- Cu₂CdTiTe₄ (P4̄2m): r2SCANh computed energy band gap 1.04 eV
- GaAlSnO5 (Cm): HSE computed energy band gap 4.30 eV
- BaSrScGaO₅ (Cc): DD-RSH-CAM with spin-orbit coupling computed energy band gap 5.96 eV
- TlNi₂O₄ (Fd3̄m): r²SCAN computed energy band gap 0.00 eV
- MgIn₂P₁₂N₂₂ (Pm): HSE computed energy band gap 4.47 eV
- BPH₆ (R3): r2SCAN+rVV10 computed energy band gap 6.08 eV
- Mo₃Sb₂Te₃ (C2/m): r2SCAN+rVV10 computed energy band gap 0.00 eV
- Ge₉O₃N₁₀ (P6₃): HSE computed energy band gap 3.79 eV
- Ga₄Si₂As₂TeSe₃ (P3m1): HSE computed energy band gap 1.04 eV
- Li2Ti3Pd2CuIn3 (I-4m2): HSEsol computed energy band gap 0.35 eV
- Na₂MgSc₄Si₈O₂₄ (C2/m): HSE computed energy band gap 6.47 eV
- CsBa5Ta4Nb2O18 (Pmmm): GGA-PBEsol computed energy band gap 0.00 eV
- BaLu₂O₄ (Pnma): DD-RSH-CAM with spin-orbit coupling computed energy band gap 5.99 eV
- Ba4YBi2SbO12 (P4/mmm): r²SCAN computed energy band gap 1.17 eV
- ZrRuTe (F4̄3m): evGW0 computed energy band gap 1.36 eV
- AgHgBeInTe₄ (I4̄): evGW0 computed energy band gap 1.17 eV